Compound; Functional; Remark; Standard reduction potential vs SHE [V]
the aqueous half-reaction [V(OH)(H2O)5]²⁺ + H⁺ + e⁻ ⇌ [V(H2O)6]²⁺; ωB97M-V/SMD//B3LYP-D4 with 12 explicit outer waters; the method's mean absolute error on like measurements is 0.19 V; 0.03
aqueous half-reaction [Cu(OH)3(H2O)] + H2O + H⁺ + e⁻ ⇌ [Cu(OH)2(H2O)3]; ωB97M-V/SMD//B3LYP-D4 with 12 explicit outer waters; the method's mean absolute error on like measurements is 0.19 V; 2.41